Computed values

crystal  space group  case  functional  result  observed
ZrSi5N8  I-4  -  G0W0+BSE  lowest direct exciton binding energy 0.431 eV; refractive index at 589 nm including excitonic effects 2.367  -
GaSCl  Amm2  -0.75% biaxial strain in the (001) plane  HSE06+BSE  lowest direct exciton binding energy 0.885 eV; lowest bright exciton energy 3.534 eV; refractive index at 589 nm including excitonic effects 2.152  -
K3TeO3F3  R3  -  HSE06+BSE  lowest direct exciton binding energy 2.885 eV; lowest bright exciton energy 2.741 eV  -
ScSF  Pmmn  -  G0W0+BSE  lowest direct exciton binding energy 0.663 eV; refractive index at 589 nm including excitonic effects 2.207  -
xenon  Im3̄m  -  HSE06+BSE  lowest direct exciton binding energy 1.575 eV; lowest bright exciton energy 5.804 eV; refractive index at 589 nm including excitonic effects 1.598  Xe (fcc, Fm-3m): exciton binding energy 1.02 eV (Wannier series Rydberg from n>1 states; n=1 exciton deviates, exciton series spectra); Xe (solid, Fm-3m): refractive index 1.49 (40 K)
CsHBr2  I4/mcm  +0.75% shear strain between [110] and [001]  HSE06+BSE  lowest direct exciton binding energy 0.842 eV; refractive index at 589 nm including excitonic effects 1.853  -
xenon difluoride  I4/mmm  -  HSE06+BSE  lowest direct exciton binding energy 3.594 eV; lowest bright exciton energy 2.700 eV  -
Mn₂PbF₆  P3̄1m  -  HSE06+BSE  lowest direct exciton binding energy 1.334 eV; refractive index at 589 nm including excitonic effects 1.657  -
CH₄N₂Se  P2₁2₁2  at 1 GPa  HSE06+BSE  lowest direct exciton binding energy 1.446 eV; lowest bright exciton energy 3.210 eV; refractive index at 589 nm including excitonic effects 2.048  -
Cs₂H₄AsPO₈  C2  -  HSE06+BSE  lowest direct exciton binding energy 2.144 eV; lowest bright exciton energy 4.494 eV; refractive index at 589 nm including excitonic effects 1.635  -
delafossite CuYO₂  R3̄m  +1.2% biaxial strain in the (10-10) plane  G0W0+BSE  lowest direct exciton binding energy 1.015 eV; lowest bright exciton energy 3.380 eV; refractive index at 589 nm including excitonic effects 2.370  -
AlAgGeS₄  I4̄  -  HSE06+BSE  lowest direct exciton binding energy 0.458 eV; reflectance R at λ = 589 nm 19.54 %; refractive index at 589 nm 2.585  -